{"formula": "reaction Ru(tmm)(CO)3* + O* → Ru(tmm)(CO)2* + CO2* on Ru(0001) precovered with 5.0 O per nm²", "case": "1.59 nm² cell, tmm: trimethylenemethane", "xc": "RPBE//rev-vdW-DF2", "transition-state energy relative to the separately adsorbed reactants [eV]": 1.33}
{"formula": "the reaction Mo(PhEt)2* + O* → Mo(PhEt)* + cyclo[C(CH2CH3)(O)CHCHCHCHCH]* on Mo(321)", "case": "PhEt: ethylbenzene", "xc": "optB88-vdW//rev-vdW-DF2", "remark": "the same calculation in rev-vdW-DF2 missed its lab check; close to its periodic image, so may depend on the cell's size; the saddle is only one stage's, and another may be higher; DFT didn't follow the whole path", "transition-state energy relative to the separately adsorbed reactants [eV]": 2.17}